1. zinc-blende InP (space group F-43m), Au on In's site, charge -2: r2SCAN meta-GGA d_Au–P (4 nearest P) 2.44 Å, Au–P bond-stretching force constant (4 nearest P neighbours) 3.4 eV/Å²